DFT results

[DFT-r2SCAN] BeP₂Si in No. 33: minimum optical phonon frequency ω_min at the Γ point (imaginary modes negative) = 138.1 cm⁻¹
[PET-MAD-S 1.6+D3(BJ) (machine-learned potential)] FI₂Y in No. 194: minimum optical phonon frequency ω_min at the Γ point (imaginary modes negative) = 17.69 cm⁻¹
[DFT-PBEsol] GeMg₂S₄ in No. 227: minimum optical phonon frequency ω_min at the Γ point (imaginary modes negative) = 98.38 cm⁻¹
[DFT-r2SCAN] CCa₂Co₂Ge₂ in No. 12: minimum optical phonon frequency ω_min at the Γ point (imaginary modes negative) = 120.4 cm⁻¹
[r²SCAN+D3(BJ)] AlGa₂Te₃ in No. 12: minimum optical phonon frequency ω_min at the Γ point (imaginary modes negative) = 42.28 cm⁻¹
[DFT-PBEsol] InAl3N2P2 in P3m1: minimum optical phonon frequency ω_min at the Γ point (imaginary modes negative) = 49.45 cm⁻¹
[DFT-PBEsol] TiSe in P63/mmc, +1% uniaxial strain along [0001], other dimensions held: minimum optical phonon frequency ω_min at the Γ point (imaginary modes negative) = 171.5 cm⁻¹
[DFT-r2SCAN] Mg2Hg2Se3Te in R3m, on the lattice of Cd2Hg2Se3Te: minimum optical phonon frequency ω_min at the Γ point (imaginary modes negative) = 19.59 cm⁻¹
[PET-OMat-S (machine-learned potential)] Y2Sc2Se3S in Pm: minimum optical phonon frequency ω_min at the Γ point (imaginary modes negative) = 95.48 cm⁻¹
[DFT-r2SCAN] BaScSiF in P4/nmm: minimum optical phonon frequency ω_min at the Γ point (imaginary modes negative) = 62.26 cm⁻¹
[DFT-r2SCAN] Hf₃O₈Sn in No. 71: minimum optical phonon frequency ω_min at the Γ point (imaginary modes negative) = 65.02 cm⁻¹, average high-frequency dielectric constant = 4.278, long-wavelength refractive index n∞ averaged over polarisation directions = 2.068
[MACE-MPA-0 (machine-learned potential)] AsBaISr in No. 160, +1.6% biaxial strain in the (11-20) plane: minimum optical phonon frequency ω_min at the Γ point (imaginary modes negative) = 39.56 cm⁻¹